First-principles data

At the LAK + Boltzmann transport with a constant relaxation time level, YMgTl [P-62m] (r2SCAN structure) (remark: the same calculation in r2SCAN missed its lab check on Hall coefficients for a constant mean free path; the mean Hall coefficient's sign depends on the scattering that is assumed; so anisotropic that a polycrystal's value can lie far from the mean) shows a low-field Hall coefficient R_0 for H ∥ a at T = 295 K of -19.2 ×10⁻¹⁰ m³/C, a low-field ordinary Hall coeff. (295 K, B ∥ c, n-type negative) of 250 ×10⁻¹⁰ m³/C and an ordinary ⟨R_H⟩ (295 K, B → 0, orientation average) of 70.5 ×10⁻¹⁰ m³/C.
According to r2SCAN + Boltzmann transport with a constant mean free path, PtSbSe [P213] (r2SCAN structure) (remark: this method missed its lab check; the mean Hall coefficient's sign depends on the scattering that is assumed; the bands' parts of the mean Hall coefficient nearly cancel, so unequal scattering could change even its sign) has an ordinary R_H (295 K, B → 0) of 1.85 ×10⁻¹⁰ m³/C.
According to LAK + Boltzmann transport with a constant relaxation time, Hg3La [P63/mmc, hexagonal] (at the r2SCAN equilibrium geometry) (remark: the same calculation in r2SCAN missed its lab check on Hall coefficients for a constant mean free path; the mean Hall coefficient's sign depends on the scattering that is assumed) has a low-field Hall coefficient R_0 for H ∥ a at T = 295 K of -1.24 ×10⁻¹⁰ m³/C, a low-field ordinary Hall coeff. (295 K, B ∥ c, n-type negative) of -1.07 ×10⁻¹⁰ m³/C and an ordinary ⟨R_H⟩ (295 K, B → 0, orientation average) of -1.18 ×10⁻¹⁰ m³/C.
At the HSE06 + Boltzmann transport with a constant relaxation time level, In4IrBa [Pmma, orthorhombic] (relaxed using the r2SCAN functional, b the shortest axis and a the longest) (remark: the same calculation in r2SCAN missed its lab check on Hall coefficients for a constant mean free path) shows a low-field Hall coefficient R_0 for H ∥ a at T = 295 K of 8.95 ×10⁻¹⁰ m³/C, an initial slope dρ_H/dB of the ordinary Hall resistivity for B ∥ b at 295 K (negative if electron-like) of 14.6 ×10⁻¹⁰ m³/C, a low-field ordinary Hall coeff. (295 K, B ∥ c, n-type negative) of 7.35 ×10⁻¹⁰ m³/C and an ordinary ⟨R_H⟩ (295 K, B → 0, orientation average) of 10.3 ×10⁻¹⁰ m³/C.
According to r2SCAN + SOC + Boltzmann transport with a constant relaxation time, cherepanovite (rhodium monoarsenide) (geometry optimized at the r²SCAN level, axis convention b < a < c) (remark: the same calculation in r2SCAN missed its lab check on Hall coefficients for a constant mean free path; the mean Hall coefficient's sign depends on the scattering that is assumed) has a low-field Hall coefficient R_0 for H ∥ a at T = 295 K of 3.61 ×10⁻¹⁰ m³/C, an initial slope dρ_H/dB of the ordinary Hall resistivity for B ∥ b at 295 K (negative if electron-like) of 0.275 ×10⁻¹⁰ m³/C, a low-field ordinary Hall coeff. (295 K, B ∥ c, n-type negative) of 8.33 ×10⁻¹⁰ m³/C and an ordinary ⟨R_H⟩ (295 K, B → 0, orientation average) of 4.07 ×10⁻¹⁰ m³/C.
At the PBEsol + Boltzmann transport with a constant relaxation time level, γ-molybdenum monocarbide (at the r2SCAN equilibrium geometry) (remark: the same calculation in r2SCAN missed its lab check on Hall coefficients for a constant mean free path) shows a low-field Hall coefficient R_0 for H ∥ a at T = 295 K of 5.24 ×10⁻¹⁰ m³/C, a low-field ordinary Hall coeff. (295 K, B ∥ c, n-type negative) of 7.34 ×10⁻¹⁰ m³/C and an ordinary ⟨R_H⟩ (295 K, B → 0, orientation average) of 5.94 ×10⁻¹⁰ m³/C.
At the PBEsol + Boltzmann transport with a constant mean free path level, SrAs3 [C2/m] (r2SCAN structure, axes c < b < a) (remark: the same calculation in r2SCAN missed its lab check; without dispersion, so weakly bound layers or chains may lie too far apart; the mean Hall coefficient's sign depends on the scattering that is assumed; so anisotropic that a polycrystal's value can lie far from the mean) shows an ordinary ⟨R_H⟩ (295 K, B → 0, orientation average) of -18.6 ×10⁻¹⁰ m³/C.
At the LAK + Boltzmann transport with a constant relaxation time level, Lu3Ru [Pnma] (r2SCAN structure, axes c < a < b) (remark: the same calculation in r2SCAN missed its lab check on Hall coefficients for a constant mean free path) shows a low-field Hall coefficient R_0 for H ∥ a at T = 295 K of -4.61 ×10⁻¹⁰ m³/C, an initial slope dρ_H/dB of the ordinary Hall resistivity for B ∥ b at 295 K (negative if electron-like) of -17.4 ×10⁻¹⁰ m³/C, a low-field ordinary Hall coeff. (295 K, B ∥ c, n-type negative) of -2.31 ×10⁻¹⁰ m³/C and an ordinary ⟨R_H⟩ (295 K, B → 0, orientation average) of -8.09 ×10⁻¹⁰ m³/C.
According to r2SCAN + Boltzmann transport with a constant relaxation time, YCuAl [P-62m] (r2SCAN structure) (remark: this method missed its lab check on Hall coefficients for a constant mean free path) has a low-field Hall coefficient R_0 for H ∥ a at T = 295 K of 1.74 ×10⁻¹⁰ m³/C, a low-field ordinary Hall coeff. (295 K, B ∥ c, n-type negative) of 4.70 ×10⁻¹⁰ m³/C and an ordinary ⟨R_H⟩ (295 K, B → 0, orientation average) of 2.73 ×10⁻¹⁰ m³/C.
At the r2SCAN + SOC + Boltzmann transport with a constant relaxation time level, Sn8Ba3Li4 [C2/m, monoclinic] (relaxed using the r2SCAN functional, b the shortest axis and a the longest) (remark: the same calculation in r2SCAN missed its lab check on Hall coefficients for a constant mean free path; a component's sign depends on the scattering that is assumed; so anisotropic that a polycrystal's value can lie far from the mean) shows an ordinary ⟨R_H⟩ (295 K, B → 0, orientation average) of -11.0 ×10⁻¹⁰ m³/C.
According to LAK + Boltzmann transport with a constant mean free path, CuHf4P [P4/mcc, tetragonal] (at the r2SCAN equilibrium geometry) (remark: the same calculation in r2SCAN missed its lab check) has a low-field Hall coefficient R_0 for H ∥ a at T = 295 K of 2.68 ×10⁻¹⁰ m³/C, a low-field ordinary Hall coeff. (295 K, B ∥ c, n-type negative) of 2.17 ×10⁻¹⁰ m³/C and an ordinary ⟨R_H⟩ (295 K, B → 0, orientation average) of 2.51 ×10⁻¹⁰ m³/C.
According to HSE06 + Boltzmann transport with a constant mean free path, Zn5Ba [Cmcm, orthorhombic] (r2SCAN-optimized geometry, lattice parameters a > b > c) (remark: the same calculation in r2SCAN missed its lab check) has a low-field Hall coefficient R_0 for H ∥ a at T = 295 K of 6.93 ×10⁻¹⁰ m³/C, an initial slope dρ_H/dB of the ordinary Hall resistivity for B ∥ b at 295 K (negative if electron-like) of 5.57 ×10⁻¹⁰ m³/C, a low-field ordinary Hall coeff. (295 K, B ∥ c, n-type negative) of -0.678 ×10⁻¹⁰ m³/C and an ordinary ⟨R_H⟩ (295 K, B → 0, orientation average) of 3.94 ×10⁻¹⁰ m³/C.